DFT results

Calculations on an oxygen–aluminum defect pair ($\mathrm{O_{i}}$–$\mathrm{Al_{Si}}$) in silicon (Si) (charge +1, atom: Si with 1 O at 1.81 Å and 3 Si at 2.33 to 2.48 Å, 1.8 Å from the defect) with PBEsol ΔSCF on r2SCAN geometries (remark: such values missed their lab check; one k-point can split like atoms by about 0.3 eV; the frozen core may make Si's shifts 10 to 20% too large) yield a Si 2p core-level shift relative to the perfect crystal of 1.42 eV. Calculations on randomly distributed Si_Ta substitutional defects in tantalum disilicide (TaSi$_2$) (space group P6$_2$22, #180) (37% of Ta sites, equivalent to 12.2 per 100 total lattice sites) with r2SCAN on PBEsol geometries (remark: the lattice partly rebuilt itself on relaxing) yield an estimated relative weight of Ta states in the Fermi-level PDOS of 60 % and an estimated relative weight of Si states in the Fermi-level PDOS of 40 %. Calculations on the reaction Hf-N + H2O → Hf-OH + H-N of one molecule with one Hf-N bond in vitreous Hf$_2$Si$_2$O$_5$N$_2$ (one typical site, bond length 2.08 Å, attacked Hf bound to 5 O and 2 N, leaving N bound to 1 Si and 2 Hf with angles of 106° and 122° to that bond) with r2SCAN+rVV10 (remark: not checked against measurements; a learned potential made the glass; other bonds change too; the search is unsure in glasses with a metal) yield a ΔE(free molecule + empty glass → pre-reaction complex) of -0.89 eV. Calculations on a full inhibitor layer of acetylacetone (enol) (bound by Hacac → C5H7O2* + ½ H2) on bare tungsten(110) (1.48 nm² periodic slab, molecular surface concentration 2.7 nm⁻²) with r2SCAN+rVV10 (remark: this form may be reached only by further steps) yield a diameter of the largest gap after removing the most weakly bound molecule of 5.1 Å, a θ$_{vdW}$ of 0.91, a diameter of the largest pinhole in the layer of 1.3 Å and an average height of each molecule's highest atom above the surface of 4.1 Å. Calculations on an O atom (neighbours Ga at 1.85 Å (which has 4 O), Zn at 1.97 Å (4 O), Zn at 2.00 Å (3 O), Zn at 2.41 Å (5 O); 3.09 Å from the defect) at an O vacancy (charge +1; the missing O was bonded to 4 Zn; nearest metals Zn at 1.5 Å, Zn at 2.0 Å, Zn at 2.0 Å, Zn at 2.9 Å and Zn at 3.5 Å) in amorphous Ga-Zn-O with Ga:Zn = 1:5 with HSE06 on r2SCAN geometries (remark: a learned potential made the glass; this form is never the stable one in HSE06) yield a local s spin magnetization inside the PAW sphere of 0.002 electrons and a p-orbital spin population in the atom's PAW sphere of 0.035 electrons. With HSE06 on r2SCAN+rVV10 geometries, we obtain for polar o-ZrO$_2$ with 6.25% of the cations replaced by Sc and 1.56% of the O sites left vacant as compensation ((111) epitaxial film, biaxial strain of 0%, alloy modelled by one Zr$_{30}$Sc$_2$O$_{63}$ SQS, spatially uniform switching where the spacer layers turn polar and the polar layers turn into spacers) (remark: not checked against measurements) a ΔE$_{sw}$ (switching barrier) of 34.5 meV per formula unit. Calculations on a C dangling bond (backed by three Si, a C adatom over a second-layer C) near the interface of nitrided SiO2 on the polar faces of 4H-SiC (0.4 Å into the amorphous SiO2 from interface 1, the Si face, (0001), of 4H-SiC against nitrided SiO2) with r2SCAN meta-GGA (remark: one site in one model; shallow levels aren't counted) yield a stable charge state at the VBM of 4H-SiC of 1 e and a defect charge state with the Fermi level at the conduction band edge of 4H-SiC of 0.00 e. With PBEsol on HSE06 geometries, we obtain for interstitial F next to interstitial H in monoclinic HfO2 (space group P21/c) (charge -1, spin 1/2, about C1 symmetry, nucleus: Hf with 7 O at 2.04 to 2.25 Å, 5.67 Å from the atom with the most spin) (remark: this charge is never the stable one) a spin density integrated over the atom's Voronoi cell of 0.010 electrons.